Computed values

ionization of [RuF(OH)(H2O)4]²⁺ in water to H⁺ and the conjugate base [RuF(OH)2(H2O)3]⁺ / r2SCAN-D4/SMD//B3LYP-D4 with 12 explicit outer waters (remark: the same calculation in ωB97M-V/SMD missed its lab check; the method's mean absolute error on like measurements is 2.6 log units) / pKa at 25 °C -2.3